First-principles data

Q: What does PET-OMat-S (machine-learned potential) give for Cr3CuZn4 (space group Im-3m)?
A: The atomic volume is 14.2 Å³ per atom.

Q: What does DFT (r2SCAN) give for trigonal SnGePb4 (space group No. 156)?
A: The atomic volume is 37.5 Å³ per atom.

Task: estimate the PET-OMat-S (machine-learned potential) result for spinel MgY2S4 (space group Fd-3m).
Answer: atomic volume 24.9 Å³ per atom

Q: What does PET-MAD-S 1.6+D3(BJ) (machine-learned potential) give for trigonal Sn2SSe3 (space group No. 164) (ordered P-3m1 structure with 25% unlike-atom pairs)?
A: The atomic volume is 25.2 Å³ per atom.

Q: What does MACE-MPA-0 (machine-learned potential) give for cubic In5CuO8 (space group No. 216) (uniaxial [001] strain of +1%)?
A: The atomic volume is 13.9 Å³ per atom.

Q: What does DFT (PBEsol) give for monoclinic Fe2PdPt (space group No. 12)?
A: The atomic volume is 13.4 Å³ per atom.

Q: What does DFT (PBEsol) give for TiWO5 (space group Amm2) (+3.6% biaxial strain in the (001) plane)?
A: The atomic volume is 13.6 Å³ per atom.

Q: What does PET-OMAD-S (machine-learned potential) give for tetragonal GaBP2 (space group No. 115)?
A: The atomic volume is 15.4 Å³ per atom.